Calculated properties

compound & symmetry & system & theory & empty surface states below conduction bottom [eV] & tensile surface stress averaged over directions [N/m] \\
\hline
Ba2In5P5 (100) & Pnma, orthorhombic & terminated by Ba over Ba and P & r²SCAN+rVV10 & 0.10 & 0.0 \\
Mg(BF4)F & C2/c & (100) surface, ending in F over MgBF3 & r²SCAN & 0.12 & 0.5 \\
silver bismuth sulfide (AgBiS2) & R-3m, rhombohedral & (0001) surface, terminated by a half layer of Ag over S & r²SCAN & 0.10 & -0.7 \\
BaO11Ta2V2 (0001) & R-3m, rhombohedral & terminated by a half layer of Ba over O & r²SCAN & 0.10 & 0.2 \\